First-principles data

compound; case; functional; remark; result
ligand exchange between WBr5 and SiH3N(CH3)2 to give W(N(CH3)2)Br4 and SiH3Br in the gas phase; -; PW6B95-D3(BJ)//ωB97X-D3(BJ) (ωB97X-V for some structures); "not checked against measurements; strong spin-orbit coupling is left out"; ΔH‡(298 K) relative to separated reactants on the doublet surface -2.5 kJ mol⁻¹
bimolecular gas-phase exchange SiH2(CH3)2 + BH3 → SiH3CH3 + BH2CH3; -; CCSD(T)//ωB97X-D3(BJ); not checked against measurements; H(TS) − H(separated reactants) at 298 K on the singlet (S = 0) surface 58.1 kJ mol⁻¹
bimolecular gas-phase insertion step GeH2 + SiH2Cl2 → GeH3SiHCl2; -; PW6B95-D3(BJ)//ωB97X-D3(BJ); "the same calculation in ωB97M-V missed its lab check on activation energies; a lower saddle may exist"; H(TS) − H(separated reactants) at 298 K on the singlet (S = 0) surface -23.8 kJ mol⁻¹
the gas-phase ligand exchange GaH2F + SiH4 → GaH3 + SiH3F; -; PW6B95-D3(BJ)//ωB97X-D3(BJ); not checked against measurements; H(TS) − H(separated reactants) at 298 K on the singlet (S = 0) surface 16.6 kJ mol⁻¹
the gas-phase oxidative addition Ir(hfac)(CO)2 + CH3OH → IrH(CH3O)(hfac)(CO)2; hfac: hexafluoroacetylacetonate; PBE0-D3(BJ)//ωB97X-D3(BJ); the same calculation in ωB97M-V missed its lab check on activation energies; H(TS) − H(separated reactants) at 298 K on the singlet (S = 0) surface 152.0 kJ mol⁻¹
Ta(CH3O)5 + HCl → Ta(CH3O)4Cl + CH3OH (gas-phase protonolysis); -; PW6B95-D3(BJ)//ωB97X-D3(BJ); the same calculation in ωB97M-V missed its lab check on activation energies; H(TS) − H(separated reactants) at 298 K on the singlet (S = 0) surface -24.7 kJ mol⁻¹
the gas-phase oxidative addition Ir(Me-amd)(CO)2 + HI → IrH(Me-amd)I(CO)2; Me-amd: N,N'-dimethylacetamidinate; PBE0-D3(BJ)//ωB97X-D3(BJ); the same calculation in ωB97M-V missed its lab check on activation energies; H(TS) − H(separated reactants) at 298 K on the singlet (S = 0) surface -19.6 kJ mol⁻¹
gas-phase protolysis Pt(CH2CHCH2)2 + CH3C(O)OH → Pt(CH2CHCH2)(CH3C(O)O) + CH3CHCH2; -; PW6B95-D3(BJ)//ωB97X-D3(BJ); "the same calculation in ωB97M-V missed its lab check on activation energies; part of the path wasn't followed, so the barrier may be higher"; H(TS) − H(separated reactants) at 298 K on the singlet (S = 0) surface 56.6 kJ mol⁻¹
protonolysis reaction Ga(CH3)3 + HN(CH3)2 → Ga(N(CH3)2)(CH3)2 + CH4 in the gas phase; -; PBE0-D3(BJ)//ωB97X-D3(BJ); the same calculation in ωB97M-V missed its lab check on activation energies; H(TS) − H(separated reactants) at 298 K on the singlet (S = 0) surface 42.9 kJ mol⁻¹
the gas-phase oxidative addition RhCl(CO) + HF → RhHClF(CO); -; PW6B95-D3(BJ)//ωB97X-D3(BJ); the same calculation in ωB97M-V missed its lab check on activation energies; H(TS) − H(separated reactants) at 298 K on the singlet (S = 0) surface 50.0 kJ mol⁻¹
gas-phase oxidative addition Ir(MeCp) + H2S → IrH(MeCp)(SH); -; ωB97M-V//ωB97X-D3(BJ); "this method missed its lab check on activation energies; strong spin-orbit coupling is left out"; enthalpy of activation at 298 K (triplet pathway, from separated reactants) -138.1 kJ mol⁻¹
gas-phase addition Mo((CH3)3CN)2(N(CH3)2)2 + SiH4 → MoH(SiH3NC(CH3)3)((CH3)3CN)(N(CH3)2)2; -; PW6B95-D3(BJ)//ωB97X-D3(BJ); "not checked against measurements; part of the path wasn't followed, so the barrier may be higher"; H(TS) − H(separated reactants) at 298 K on the singlet (S = 0) surface 58.6 kJ mol⁻¹
Ta(CH3)Cl2I2 + HI → TaCl2I3 + CH4 (gas-phase protonolysis); -; r2SCAN-D4//ωB97X-D3(BJ); the same calculation in ωB97M-V missed its lab check on activation energies; H(TS) − H(separated reactants) at 298 K on the singlet (S = 0) surface 27.6 kJ mol⁻¹
gas-phase protolysis NiCp2 + HBr → NiCpBr + CpH; -; PW6B95-D3(BJ)//ωB97X-D3(BJ); "the same calculation in ωB97M-V missed its lab check on activation energies; part of the path wasn't followed, so the barrier may be higher"; enthalpy of activation at 298 K (triplet pathway, from separated reactants) 59.8 kJ mol⁻¹
protonolysis reaction HfCl4 + CH3C(O)OH → Hf(CH3C(O)O)Cl3 + HCl in the gas phase; -; PW6B95-D3(BJ)//ωB97X-D3(BJ); the same calculation in ωB97M-V missed its lab check on activation energies; H(TS) − H(separated reactants) at 298 K on the singlet (S = 0) surface -6.8 kJ mol⁻¹
gas-phase ligand exchange NbH3Cp2 + AlCl3 → NbH2Cp2Cl + AlHCl2; -; PBE0-D3(BJ)//ωB97X-D3(BJ); "not checked against measurements; the saddle lies below the separated products"; H(TS) − H(separated reactants) at 298 K on the singlet (S = 0) surface -11.2 kJ mol⁻¹
gas-phase reaction between WOF4 and HBr yielding the addition product W(OH)BrF4; -; ωB97M-V//ωB97X-D3(BJ); not checked against measurements; H(TS) − H(separated reactants) at 298 K on the singlet (S = 0) surface 86.3 kJ mol⁻¹
the gas-phase ligand exchange Ti(CH3CH(CH3)O)4 + Si2H6 → TiH(CH3CH(CH3)O)3 + CH3CH(CH3)OSiH2SiH3; -; r2SCAN-D4//ωB97X-D3(BJ); "not checked against measurements; the saddle lies below the separated products"; H(TS) − H(separated reactants) at 298 K on the singlet (S = 0) surface 43.8 kJ mol⁻¹
the gas-phase protolysis B(CH3)2(OH) + H2O → B(CH3)(OH)2 + CH4; -; ωB97M-V//ωB97X-D3(BJ); this method missed its lab check on activation energies; H(TS) − H(separated reactants) at 298 K on the singlet (S = 0) surface 120.8 kJ mol⁻¹
bimolecular gas-phase exchange SiH(CH2CH3)(CH3)2 + Zn(C2H5)2 → SiH(CH2CH3)2(CH3) + Zn(C2H5)(CH3); -; PBE0-D3(BJ)//ωB97X-D3(BJ); not checked against measurements; H(TS) − H(separated reactants) at 298 K on the singlet (S = 0) surface 175.1 kJ mol⁻¹
the gas-phase ligand exchange MoHCl4 + SiH4 → MoH2Cl3 + SiH3Cl; -; ωB97M-V//ωB97X-D3(BJ) (ωB97X-V for some structures); not checked against measurements; ΔH‡(298 K) relative to separated reactants on the doublet surface 37.5 kJ mol⁻¹
W(OH)2F4 + H2O → W(OH)3F3 + HF (gas-phase protonolysis); -; CCSD(T)//ωB97X-D3(BJ); "the same calculation in ωB97M-V missed its lab check on activation energies; its basis overbinds saddles with such heavy atoms, so the barrier is probably too low"; H(TS) − H(separated reactants) at 298 K on the singlet (S = 0) surface 43.8 kJ mol⁻¹
gas-phase protolysis NbH3Cp2 + HCl → NbH2Cp2Cl + H2; -; PW6B95-D3(BJ)//ωB97X-D3(BJ); the same calculation in ωB97M-V missed its lab check on activation energies; H(TS) − H(separated reactants) at 298 K on the singlet (S = 0) surface 54.9 kJ mol⁻¹
the gas-phase oxidative addition RhCl(PF3) + CH3OH → RhH(CH3O)Cl(PF3); -; ωB97M-V//ωB97X-D3(BJ); this method missed its lab check on activation energies; enthalpy of activation at 298 K (triplet pathway, from separated reactants) 128.7 kJ mol⁻¹
bimolecular gas-phase insertion step SiHCl + SiH2Cl2 → SiH2ClSiHCl2; -; PW6B95-D3(BJ)//ωB97X-D3(BJ); the same calculation in ωB97M-V missed its lab check on activation energies; H(TS) − H(separated reactants) at 298 K on the singlet (S = 0) surface -15.2 kJ mol⁻¹
gas-phase reaction Hf(MeCp)2(CH3)2 + cyclo[OSiH2OSiH2OSiH2] → Hf(OSiH2OSiH2OSiH2(cyclo[C(CH3)CHCHCHCH]))(MeCp)(CH3)2; "second reactant: a molecular model of a siloxane ring of three Si; surface modeled: silica"; r2SCAN-D4//ωB97X-D3(BJ); "not checked against measurements; another of the model's groups binds in the highest saddle, which may lie too low"; H(TS) − H(separated reactants) at 298 K on the singlet (S = 0) surface 178.1 kJ mol⁻¹
the gas-phase protolysis GeCl2I2 + HI → GeClI3 + HCl; -; ωB97M-V//ωB97X-D3(BJ); this method missed its lab check on activation energies; H(TS) − H(separated reactants) at 298 K on the singlet (S = 0) surface 138.8 kJ mol⁻¹
the gas-phase protolysis CrO2Cl2 + N2H4 → CrO2(NH2NH)Cl + HCl; -; ωB97M-V//ωB97X-D3(BJ); this method missed its lab check on activation energies; H(TS) − H(separated reactants) at 298 K on the singlet (S = 0) surface 16.6 kJ mol⁻¹
the gas-phase protolysis SiH2I2 + HBr → SiH2BrI + HI; -; PW6B95-D3(BJ)//ωB97X-D3(BJ); the same calculation in ωB97M-V missed its lab check on activation energies; H(TS) − H(separated reactants) at 298 K on the singlet (S = 0) surface 134.6 kJ mol⁻¹
V(N(CH3)2)4 + SiH4 → V(N(CH3)2)3(SiH3) + HN(CH3)2 (silylation, gas phase); -; ωB97M-V//ωB97X-D3(BJ); not checked against measurements; ΔH‡(298 K) relative to separated reactants on the doublet surface 135.5 kJ mol⁻¹
the gas-phase protolysis RhCl3 + CH3C(O)OH → Rh(CH3C(O)O)Cl2 + HCl; -; PBE0-D3(BJ)//ωB97X-D3(BJ); "the same calculation in ωB97M-V missed its lab check on activation energies; a ground state's spin is unsure"; enthalpy of activation at 298 K (triplet pathway, from separated reactants) -34.1 kJ mol⁻¹
homogeneous gas-phase step Ir(Me-amd)(CO)2 + O ⟶ Ir(CH3NC(CH3)NCH2)(CO)2 + OH, with Me-amd = N,N'-dimethylacetamidinate; Me-amd: N,N'-dimethylacetamidinate; PBE0-D3(BJ)//ωB97X-D3(BJ); the same calculation in ωB97M-V missed its lab check on activation energies; enthalpy of activation at 298 K (triplet pathway, from separated reactants) -65.9 kJ mol⁻¹